Compound & Space group & Case & Method & Remark & Result \\
\hline
SiCl3Br & Pmn21 & - & MACE-MPA-0+D3(BJ) (machine-learned potential) & - & volume 32.3 Å³ per atom \\
VMo2S5Se & P3m1 & - & r²SCAN+D3(BJ) & - & lowest optical phonon at the zone centre (negative if imaginary) 26.05 cm⁻¹ \\
LiNbPtZn & F-43m & - & PBEsol on HSE06 bands + spin-orbit coupling & - & electron mobility at 300 K (mean over directions) 513.1 cm²/(V s); hole mobility at 300 K (mean over directions) 836.6 cm²/(V s) \\
Mg4ZnSe5 & R3m & - & B1WC & - & theoretical band gap 2.92 eV \\
VGaF6 & R-3 & biaxially strained by +0.75% in the (0001) plane & DFT (LDA) & doubtful: it relaxed to a cell whose proportions differ from the given one's by over 8% & theoretical band gap 0.00 eV \\
Sr2AlVO6 & Fm-3m & - & WC & - & theoretical smallest direct gap 1.357 eV \\
SrGaN & P4/nmm & -3% uniaxial strain along [100] & MACE-MPA-0 (machine-learned potential) & - & lowest optical phonon at the zone centre (negative if imaginary) 60.91 cm⁻¹ \\
ScZrRhCu & F-43m & (001) biaxial strain, ε∥ = +2.25%, ε⊥ = 0 & HISS & - & density of states within about 0.2 eV of the Fermi level 0.546 states/eV per atom; mean Fermi velocity 5.267 10⁵ m/s; energy relative to the unstrained cell 16.28 meV/atom; mean in-plane stress, positive in tension 6.483 GPa \\
TaNbSi2C4 & P3m1 & biaxially strained by -1.5% in the (10-10) plane & DFT-r2SCAN & - & lattice constant c 10.90 Å; density 6.523 g/cm³; mean distance to the nearest neighbour 1.939 Å; shortest distance from Si to its first shell of neighbours 1.897 Å; longest distance from Si to its first shell of neighbours 1.939 Å; strain normal to the (10-10) plane 0.866 % \\
GaAl5N3P3 & P3m1 & - & DFT-PBEsol & - & volume 14.9 Å³ per atom \\
Hg2Pd3 & C2/m & - & DFT-PBEsol & - & density 14.55 g/cm³; mean distance to the nearest neighbour 2.773 Å; lattice constant a 8.847 Å; lattice constant b 4.073 Å; lattice constant c 6.253 Å; β of the conventional cell 133.1 ° \\
HgAlSeBr & Cm & - & DFT-PBEsol & - & formation energy -0.68 eV per atom \\